DFT results

With r²SCAN, we obtain for Pd₅AgP (P4/mmm) a bulk resistivity at room temperature of 9.7 μΩ-cm.

With HSE, we obtain for LiAl(SeO₃)₂ (P3) a theoretical band-gap energy of 6.56 eV.

Calculations on ZrSnS₃ (Pnma) with HSE06+D3 yield a net spin moment of 0.00 μ_B/atom.

With a calculation of effective masses (r²SCAN on HSE06's structure, without spin-orbit coupling), we obtain for MgCN₂ (R-3m) a mean hole effective mass mh* of 1.59 m_0, a m*_DOS,e of 2.22 m_0, a minimum directional electron effective mass of 0.76 m_0, an effective electron mass mn* in the direction of largest mass of 1.08 m_0, a vertical energy gap from the conduction band edge to the next band up of 3.38 eV and a hole DOS mass of 3.29 m_0.